Computed values

When Sr2RuPbO6 (P4/mmm) is calculated with SevenNet-l3i5 (machine-learned potential), the bulk modulus B is 122 GPa.
We ran PET-OMAD-S (machine-learned potential) on Cs2GeBrI5 (I4mm) (at the lattice parameters of Cs2SnBrI5) and found that its lowest Γ-point phonon frequency excluding acoustic modes (imaginary reported as negative) is 13.46 cm^-1.
We ran r²SCAN on SnSSe (C2) (I212121 order) and found that its unit-cell parameter a is 8.511 angstrom, its b is 10.18 angstrom, its lattice constant c is 5.929 angstrom, its mass density is 4.137 g/cm^3 and its mean NN distance is 2.459 angstrom.
We ran PBEsol on Ni3O4 (Fd-3m) (+2% biaxial strain in the (001) plane) (remark: without LO-TO splitting) and found that its ω_max(Γ) is 632 cm^-1.